Within r²SCAN, Ti2CoAs (P2_1/m, #11) is found to have an electron occupation of the 4p subshell per arsenic atom of 4.0 and an occupied As 4p band center relative to the Fermi level of -4.34 eV.

Within r²SCAN, Y4HfP5 (I4/mmm, #139) is found to have a rigidity modulus of 71.2 GPa, a Young's modulus of 172 GPa, a Poisson's ratio ν of 0.21, a ρ of 5.27 g/cc, a bulk modulus of 99.8 GPa and a universal anisotropy index A^U of 0.44.

CaMg8Ga4 (I4/mmm, #139) was studied in r²SCAN, where its position of the reflectivity dip equals 530 nm and its reflectivity at the dip wavelength equals 74 %.

La3Y4Ag (P4/mmm, #123) was studied in r²SCAN, where its intensity reflection coefficient at 450 nm equals 58 %, its intensity reflection coefficient at 550 nm equals 57 %, its intensity reflection coefficient at 633 nm equals 60 % and its intensity reflection coefficient at 650 nm equals 60 %.

Within r2SCAN+U, Ra2YCu2CoO7 (Pmmm) is found to have a calculated band-gap energy of 0.46 eV.

Cr2O(PO4) (C2/c, #15) was studied in r2SCAN+U, where its splitting between the top valence band and the next same-spin band equals 0.77 eV.

ZrAg2 (I4/mmm, #139) was studied in r²SCAN, where its formation energy from the elements equals -0.04 eV per atom.

SrSnIrO6 (P-31c, #163) was studied in r²SCAN, where its average Bader volume per Sr atom equals 17.8 Å³, its average Bader volume per Sn atom equals 10.3 Å³, its average Bader volume per Ir atom equals 10.7 Å³ and its average Bader volume per O atom equals 15.3 Å³.

Within r2SCAN+rVV10, AsTe5 (Cmmm) is found to have an average Bader volume per As atom of 22.1 Å³ and an average Bader volume per Te atom of 31.7 Å³.

Within r2SCAN + spin-orbit coupling, BaBiSe2F (P4/nmm, #129) is found to have a spin-orbit-induced spin splitting in the valence band of 0.00 meV, a valence-band spin-splitting strength αv of 0.00 eV Å, a SOC-induced conduction-band spin splitting of 0.00 meV and a conduction band spin splitting parameter αc of 0.00 eV Å.

Within r²SCAN, Cs2SeF6 (P-3m1, #164) is found to have a shortest Se–F bond length of 1.95 Å and a shortest Cs–F bond length of 3.16 Å.

Ca2AlRuO6 (P4/mmm, #123) was studied in r²SCAN, where its hole effective mass in the ab plane equals 1.6 m_0 and its c-axis hole effective mass equals 0.89 m_0.

MnOF (Pm) was studied in HSE, where its magnitude of the largest Mn magnetic moment within atomic spheres equals 3.60 μ_B and its magnitude of the largest O magnetic moment within atomic spheres equals 0.18 μ_B.

Within r²SCAN, ZrZnAl4 (Cmmm, #65) is found to have a calculated band-gap energy of 0.00 eV.

TlHg2AlBr4 (P1, #1) was studied in r2SCAN+rVV10, where its VB1–VB2 splitting equals 1.03 eV.

Hf3PdAl3Ge2 (P-62m, #189) was studied in r²SCAN, where its electron occupation of the 5d subshell per hafnium atom equals 3.2, its occupied Hf 5d band center relative to the Fermi level equals -2.71 eV, its electron occupation of the 4d subshell per palladium atom equals 9.2, its occupied Pd 4d band center relative to the Fermi level equals -4.87 eV, its electron occupation of the 3p subshell per aluminum atom equals 2.2 and its occupied Al 3p band center relative to the Fermi level equals -4.18 eV.

Ba4Bi3NiO12 (Im-3m) was studied in r2SCAN+U, where its Ni-projected spin moment magnitude from a calculation with spin-orbit coupling equals 1.68 μ_B.

Within r²SCAN, Au13Ge2 (P-1, #2) is found to have a shortest Au–Ge bond length of 2.53 Å and a nearest-neighbour Au–Au distance of 2.78 Å.

Within r²SCAN, Sc4OsHg3 (P4/mmm, #123) is found to have an ε′(633 nm) of 4.7 and an optical dielectric constant (imaginary part, 633 nm) of 19.

FeCo2Zn (P4/mmm) was studied in r²SCAN, where its shortest Fe–Co bond length equals 2.43 Å and its shortest Co–Zn bond length equals 2.50 Å.

Within r²SCAN, beta-Mg3As2 (P-3m1) is found to have a rigidity modulus of 26.4 GPa, a Young's modulus of 68.8 GPa, a Poisson's ratio ν of 0.30, a ρ of 3.49 g/cc, a bulk modulus of 58.3 GPa and a universal anisotropy index A^U of 2.1. In experiments on Mg3As2 (phase not stated), the density is 3.15 g/cm³ (298 K).

Cs2HfI6 (cesium hafnium iodide) (Fm-3m, #225) was studied in r2SCAN+rVV10, where its energy above the ground-state hull equals 0.0 meV atom⁻¹, its crystal binding energy relative to isolated atoms equals 3.34 eV per atom, its ρ equals 5.16 g/cc and its heat of formation with spin-orbit effects included equals -1.444 eV per atom.

Cs2CoVSe4 (Fddd, #70) was studied in HSE, where its calculated minimum vertical gap between the valence and conduction bands equals 1.05 eV.

KHgPdCl6 (C2) was studied in r2SCAN+rVV10 shifted to the HSE06 gap, where its calculated absorption threshold measured from the band-gap energy equals 0.05 eV, its direct absorption onset at α = 10 μm⁻¹ equals 3.22 eV, its direct optical absorption coefficient α at λ = 589 nm equals 0.00 per μm and its limiting efficiency of a 0.5-micrometre-thick solar cell based on the direct absorption spectrum equals 10.4 %.

CaCuF5 (P2_1/c, #14) was studied in r2SCAN shifted to the HSE06 gap, where its long-wavelength limit of the optical refractive index n∞ equals 1.61, its high-frequency relative permittivity equals 2.60, its index of refraction n for 589 nm light equals 1.66, its birefringence Δn at long wavelengths equals 0.100, its birefringence at 589 nm equals 0.135 and its Abbe number Vd equals 17.

Within r²SCAN, Cs2SiB4O9 (C2, #5) is found to have a volume per atom of 14.2 Å³ per atom.

Within r2SCAN+rVV10, YbBr2 (ytterbium(II) bromide) (Pbcn, #60) is found to have a formation energy from the elements of -2.17 eV per atom.

Within r²SCAN, Mg2PtGe2 (C2/m) (remark: metallic, and in good metals electrons carry most of the heat) is found to have a bulk-to-shear modulus ratio of 3.19, a longitudinal wave velocity of 4.23 km/s, a transverse speed of sound of 1.99 km/s, a Debye sound velocity vD of 2.24 km/s, a θD of 254 K and a theoretical minimum κL of 0.66 W/mK.

Li2NbF6 (P-31m) was studied in HSE, where its calculated band-gap energy equals 2.30 eV.

MoOSeCl7 (P-1, #2) was studied in r2SCAN+U+rVV10, where its volume per atom equals 24.8 Å³ per atom.

Within r2SCAN+rVV10, Nd3CuGeSe7 (P63) is found to have a hole effective mass in the ab plane of 0.76 m_0 and a c-axis hole effective mass of 4.0 m_0.

Within r²SCAN, HfVCo (Amm2, #38) is found to have a Fermi-level density of states of 0.82 per eV per atom.